Calculated properties

## V2Se (space group P4/nmm)
r²SCAN+D3(BJ) results
density of states within about 0.2 eV of the Fermi energy: 0.743 states/eV per atom

## KIrS<sub>2</sub> (space group R-3m, No. 166)
optB88-vdW results
calculated VBM–CBM gap: 1.17 eV

## Ta4HfW5 (space group P4/mmm)
DFT (r2SCAN) results
mass per unit volume: 17.70 g/cm^3
mean NN distance: 2.796 angstrom
unit-cell parameter a: 3.237 angstrom
unit-cell edge length c: 16.31 angstrom
average distance from the Hf site to its 8 nearest neighbors: 2.885 angstrom

## V<sub>4</sub>Mn<sub>5</sub>O<sub>12</sub> (space group C2/c, No. 15)
DFT (LDA) results
density of states within about 0.4 eV of the Fermi energy: 0.817 states/eV per atom
spin polarization P close to the Fermi level: 37.56 %
maximum local spin moment: 4.201 Bohr magnetons

## Cu2HgPbS2Se2 (space group Fmm2), on the lattice of Cu2HgGeS2Se2
DFT (r2SCAN) results
density of states within about 0.2 eV of the Fermi energy: 0.132 states/eV per atom

## Nb<sub>5</sub>WC<sub>3</sub>N<sub>3</sub> (space group P3m1, No. 156), -2.25% biaxial strain in the (10-10) plane
DFT-PBEsol results
V/N: 10.5 A^3/atom

## Ir2TiCuAl2 (space group P4mm)
DFT-PBEsol results
formation energy per atom: -0.43 eV per atom

## Pb4Nb2O9 (space group P63/m)
SevenNet-l3i5 (machine-learned potential) results
V/N: 16.7 A^3/atom

## Mg2AgCl5 (space group Cmcm)
hybrid DFT (HSE06) results
mass per unit volume: 2.964 g/cm^3
mean NN distance: 2.480 angstrom
unit-cell parameter a: 4.843 angstrom
lattice parameter b: 12.34 angstrom
unit-cell edge length c: 12.52 angstrom
first-shell ⟨d⟩ at the Cl site: 2.511 angstrom

## In<sub>4</sub>GeS<sub>3</sub> (space group I4/mmm, No. 139), at 0.5 GPa
hybrid DFT (HSE06) results
calculated VBM–CBM gap: 0.00 eV

## ScNb<sub>3</sub>C<sub>2</sub>P<sub>2</sub> (space group P3m1, No. 156)
MACE-MPA-0 (machine-learned potential) results
remark: without LO-TO splitting
top zone-centre optical mode: 540 cm-1

## C (carbon) (space group R-3m, No. 166), +1% uniaxial strain along [0001], other dimensions held
GFN1-xTB (tight binding) results
strain energy per atom: 0.076 meV/atom
σ<sub>uniaxial</sub> (tensile > 0): 0.254 GPa

## CsSe<sub>3</sub> (space group P-1, No. 2), +1.6% uniaxial strain along [001]
SCAN+rVV10 results
calculated VBM–CBM gap: 1.20 eV

## Nb2Re2S7Te (space group Pm), +1.5% uniaxial strain along [010]
r²SCAN+rVV10 results
hole conductivity effective mass (directional harmonic mean): 1.036 m₀

## C<sub>6</sub>H<sub>18</sub>Si<sub>2</sub>Se (space group C2/c, No. 15)
SG4 results
remark: doubtful
hole conductivity effective mass (directional harmonic mean): 7.446 m₀

## Mn3NP (space group Cmcm)
MACE-MPA-0 (machine-learned potential) results
formation energy per atom: -0.40 eV per atom

## Nb2Co7 (space group C2/m), -1.6% biaxial strain in the (100) plane
MACE-MPA-0 (machine-learned potential) results
strain energy per atom: 5.897 meV/atom
mean in-plane normal stress in the tension-positive convention: -4.909 GPa

## PbHf5C3Ge3 (space group P3m1)
DFT-PBEsol results
V/N: 19.7 A^3/atom

## PbZnTe<sub>2</sub> (space group P4/mmm, No. 123)
hybrid DFT (HSE06) results
calculated VBM–CBM gap: 0.00 eV

## Sr<sub>2</sub>CuP<sub>2</sub>O<sub>8</sub> (space group C2/m, No. 12)
DFT (LDA) results
remark: doubtful: it includes the strain energy of another functional's geometry
formation energy per atom: -2.76 eV per atom

## RbBaP (space group F-43m, No. 216), on the lattice of KBaP
DFT (r2SCAN) results
calculated lowest direct band-gap energy E<sub>dir</sub>: 1.393 eV

## BaCaRu<sub>2</sub>O<sub>6</sub> (space group P3m1, No. 156)
SevenNet-0 (machine-learned potential) results
lowest Γ-point phonon frequency excluding acoustic modes (imaginary reported as negative): -147.0 cm-1

## SmAuGe (space group Cmc2<sub>1</sub>, No. 36)
DFT-PBEsol results
unit-cell parameter a: 4.436 angstrom
lattice parameter b: 7.688 angstrom
unit-cell edge length c: 7.698 angstrom
mass per unit volume: 10.63 g/cm^3
mean NN distance: 2.752 angstrom
minimum first-shell distance around Au: 2.580 angstrom

## rock-salt indium(III) phosphide (space group Fm-3m, No. 225)
DFT (r2SCAN) results
density of states within about 0.2 eV of the Fermi energy: 0.506 states/eV per atom
average band velocity magnitude at E<sub>F</sub>: 7.008 10⁵ m/s

## Al<sub>8</sub>AsP<sub>3</sub>Sb<sub>4</sub> (space group C2, No. 5)
PBE0-1/3 results
calculated VBM–CBM gap: 2.90 eV

## La3Y2LuO9 (space group P3m1), -0.75% biaxial strain in the (10-10) plane
DFT (r2SCAN) results
unit-cell edge length c: 17.73 angstrom
mass per unit volume: 6.854 g/cm^3
mean NN distance: 2.325 angstrom
minimum first-shell distance around Y: 2.247 angstrom
strain along the (10-10) plane normal: 1.058 %

## In<sub>5</sub>GaAl<sub>2</sub>N<sub>2</sub>P<sub>6</sub> (space group Cm, No. 8)
PBEsol+D3 results
calculated VBM–CBM gap: 0.00 eV

## BaTiO<sub>3</sub> (BTO) (space group Amm2, No. 38), +1.8% shear strain between [001] and [010]
WC results
remark: doubtful
hole conductivity effective mass (directional harmonic mean): 1.221 m₀

## CoCuAl<sub>2</sub> (space group I4/mmm, No. 139), +2% uniaxial strain along [110], other dimensions held
DFT (r2SCAN) results
calculated VBM–CBM gap: 0.00 eV

## TaCoNiTi (space group F-43m, No. 216)
DFT-PBEsol results
total magnetic moment per atom: 0.17 μB/atom

## RhIn<sub>3</sub> (space group P4<sub>2</sub>/mnm, No. 136)
MACE-MPA-0 (machine-learned potential) results
formation energy per atom: -0.30 eV per atom

## Ca<sub>2</sub>SnBiO<sub>6</sub> (space group R3, No. 146)
MACE-MPA-0 (machine-learned potential) results
Hill-averaged shear modulus G<sub>H</sub>: 53.51 GPa
VRH Young's modulus: 139.2 GPa
C11: 206.6 GPa
C12: 99.48 GPa
C13: 76.97 GPa
C33: 148.3 GPa